According to r2SCAN meta-GGA, a free-standing 3.01 nm thick (110) film of CoSi2 (Fm-3m) (16 atomic layers) (remark: not checked against measurements) has an energy per atom relative to the bulk crystal at 0 K of 0.101 eV per atom and an effective surface energy γ$_{eff}$ at 0 K (excess energy per nominal area) of 1.94 J/m².
According to PBEsol on rescaled r2SCAN geometries, a freestanding [110]-oriented nanowire, 0.78 nm in diameter, of ScAl$_{3}$ (No. 221) (16 atoms per unit cell, composition Al$_{12}$Sc$_{4}$) (remark: not checked against measurements) has an energy per atom relative to the bulk crystal at 0 K of 0.879 eV per atom and an effective surface energy γ$_{eff}$ at 0 K (excess energy per nominal area) of 1.61 J/m².